Simulation summary

Compound & Symmetry & Theory & Result \\
\hline
AgIn2Se3I & P1 & r2SCAN+rVV10 & density 5.50 g/cm³; energy above competing phases 38 meV/atom; cohesive energy 3.10 eV/atom \\
Li7Zn5Ge3 & P3m1 & r²SCAN & density 4.58 g/cm³; energy above competing phases 67 meV/atom; cohesive energy 2.28 eV/atom; states at Fermi level 0.13 per eV per atom \\
Ti3Ta2Sb & P4/mmm & r²SCAN & density 9.69 g/cm³; cohesive energy 5.61 eV/atom; states at Fermi level 1.038 per eV per atom \\
titanyl hydroxide & Amm2 & r2SCAN+D4 & density 3.16 g/cm³ \\